With GGA-PBEsol, we obtain for the (100) surface of NbIrSi (Pnma) (12.8 Å film) a mean distance to the closest neighbouring atom of 2.471 Å, a slab thickness between the outermost nuclei of 12.46 Å and a shortest nearest-neighbor distance of 2.357 Å.

Calculations on the (11-20) surface of CdZnSe2 (P3m1) (6.2 Å film) with GGA-PBEsol yield a mean distance to the closest neighbouring atom of 2.449 Å, a slab thickness between the outermost nuclei of 4.623 Å and a shortest nearest-neighbor distance of 2.372 Å.

With PBE+D3(BJ), we obtain for a sheet of BiSbSe3 (R3m) (2 layers) a mean distance to the closest neighbouring atom of 2.862 Å, an out-of-plane distance between the outermost atoms of 16.43 Å and an average interlayer spacing of 9.476 Å.

With GGA-PBEsol, we obtain for a (11-20) slab of CoPdNi (P3m1) (3.9 Å thick film) a mean distance to the closest neighbouring atom of 2.370 Å, a slab thickness between the outermost nuclei of 2.712 Å and a shortest nearest-neighbor distance of 2.184 Å.

Calculations on a (001) slab of NaCl-type hafnium carbide (11.5 Å thick film) with GGA-PBEsol yield a mean distance to the closest neighbouring atom of 2.267 Å, a slab thickness between the outermost nuclei of 9.251 Å and a shortest nearest-neighbor distance of 2.217 Å.

Calculations on the (110) surface of Heusler MnRh2Sn (Fm-3m) (4.4 Å film) with GGA-PBEsol yield a mean distance to the closest neighbouring atom of 2.596 Å, a slab thickness between the outermost nuclei of 2.589 Å and a shortest nearest-neighbor distance of 2.557 Å.

With GGA-PBEsol, we obtain for a (11-20) slab of CuPt-ordered In₀.₅Ga₀.₅As (4.2 Å thick film) a mean distance to the closest neighbouring atom of 2.453 Å, a slab thickness between the outermost nuclei of 2.800 Å and a shortest nearest-neighbor distance of 2.397 Å.

With GGA-PBEsol, we obtain for a (010) slab of In₂GaAl₂As₅ (Cm) (8.3 Å thick film) a mean distance to the closest neighbouring atom of 2.479 Å, a slab thickness between the outermost nuclei of 6.923 Å and a shortest nearest-neighbor distance of 2.421 Å.

Calculations on the (100) surface of Ag2CuSn (Pmn21) (4.7 Å film) with GGA-PBE yield a mean distance to the closest neighbouring atom of 2.795 Å, a slab thickness between the outermost nuclei of 2.491 Å and a shortest nearest-neighbor distance of 2.769 Å.

With GGA-PBE, we obtain for a (110) slab of CsKTe₃ (Cmc2₁) (20.8 Å thick film) a mean distance to the closest neighbouring atom of 3.183 Å, a slab thickness between the outermost nuclei of 20.12 Å and a shortest nearest-neighbor distance of 2.790 Å.

With GGA-PBEsol, we obtain for a (110) slab of TaRuNiAl (P4mm) (6.3 Å thick film) a mean distance to the closest neighbouring atom of 2.523 Å, a slab thickness between the outermost nuclei of 4.410 Å and a shortest nearest-neighbor distance of 2.423 Å.

With GGA-PBEsol, we obtain for a (010) slab of yttrium tantalate (P2₁/c) (7.4 Å thick film) a mean distance to the closest neighbouring atom of 1.964 Å, a slab thickness between the outermost nuclei of 7.052 Å and a shortest nearest-neighbor distance of 1.857 Å.

With PBE+D3(BJ), we obtain for an ultrathin sheet of 4H-niobium diselenide (P-6m2) (3-layer slab) a mean distance to the closest neighbouring atom of 2.595 Å, an out-of-plane distance between the outermost atoms of 15.74 Å and an average interlayer spacing of 6.180 Å.

With r²SCAN, we obtain for a (100) slab of RuPt (Pmn2₁) (5.4 Å thick film) a mean distance to the closest neighbouring atom of 2.535 Å, a slab thickness between the outermost nuclei of 4.035 Å and a shortest nearest-neighbor distance of 2.427 Å.

Calculations on a (100) slab of Sr₂ZrTiO₆ (I4/m) (11.2 Å thick film) with GGA-PBEsol yield a mean distance to the closest neighbouring atom of 2.041 Å, a slab thickness between the outermost nuclei of 10.39 Å and a shortest nearest-neighbor distance of 1.761 Å.

Calculations on the (100) surface of PdNiGe2 (Pmn21) (7.0 Å film) with r²SCAN yield a mean distance to the closest neighbouring atom of 2.366 Å, a slab thickness between the outermost nuclei of 5.227 Å and a shortest nearest-neighbor distance of 2.286 Å.